Computed values

According to rev-vdW-DF2//r²SCAN+rVV10, the reaction Hf(OtBu)4 → Hf(OtBu)3* + OtBu* (Hf(OtBu)4 = tetrakis(tert-butoxo)hafnium) on pristine amorphous HfO2 (1.19 nm² surface unit cell) (remark: not checked against measurements; one patch of a glass that a learned potential made) has an adsorbed-product state energy with respect to the isolated reactants of -3.03 eV.